Calculated properties

compound & space group & case & theory & remark & result \\
\hline
4H-SiC & P6_3mc & N_C–O_i complex, 4H polytype, charge 0, spin 1/2, on the quasi-cubic site of C, about Cs symmetry, nucleus: C with 4 Si at 1.85 to 1.88 Å, 1.85 Å from the atom with the most spin, mean of 2 alike & DD-PBE0 on HSE06 geometries & this charge is never the stable one & carbon-13 contact hyperfine coupling 27.7 MHz; axial component b of the carbon-13 hyperfine tensor (A∥ = a + 2b) 2.53 MHz; N↑ − N↓ in the atom's Voronoi cell 0.039 electrons \\
C & Fd-3m & N on C's site, charge 0, spin 1/2, about C3v symmetry, nucleus: C with 3 C at 1.48 Å, with the most spin & DD-PBE0 on HSE06 geometries & - & carbon-13 contact hyperfine coupling 183 MHz; axial component b of the carbon-13 hyperfine tensor (A∥ = a + 2b) 67.1 MHz; N↑ − N↓ in the atom's Voronoi cell 0.562 electrons \\
diamond cubic Si & - & Sn_Si–C_i complex, charge -1, spin 1/2, about Cs symmetry, nucleus: C with 3 Si at 1.76 to 1.79 Å, part of the defect, 1.76 Å from the atom with the most spin & DD-PBE0 on HSE06 geometries & probably depends on the cell's size & carbon-13 contact hyperfine coupling -0.47 MHz; axial component b of the carbon-13 hyperfine tensor (A∥ = a + 2b) 0.92 MHz; N↑ − N↓ in the atom's Voronoi cell 0.005 electrons \\
α-Al2O3 & R-3c & C_O defect, charge -1, spin 1/2, about C2 symmetry, nucleus: C with 4 Al at 1.88 to 1.97 Å, part of the defect and with the most spin & DFT-HSE06 & - & carbon-13 contact hyperfine coupling 28.4 MHz; axial component b of the carbon-13 hyperfine tensor (A∥ = a + 2b) 64.6 MHz; N↑ − N↓ in the atom's Voronoi cell 0.733 electrons; l = 0 projected spin population in the atom's PAW sphere 0.016 electrons; integrated p spin density inside the atomic PAW sphere 0.360 electrons \\
α-quartz SiO2 & P3_221 & C_Si–N_O complex, charge 0, spin 1/2, about C1 symmetry, nucleus: C with 3 O at 1.39 Å and 1 N at 1.43 Å, part of the defect, 1.43 Å from the atom with the most spin & DFT-HSE06 & - & carbon-13 contact hyperfine coupling -29.2 MHz; axial component b of the carbon-13 hyperfine tensor (A∥ = a + 2b) 2.16 MHz; N↑ − N↓ in the atom's Voronoi cell -0.007 electrons; l = 0 projected spin population in the atom's PAW sphere -0.004 electrons; integrated p spin density inside the atomic PAW sphere -0.017 electrons \\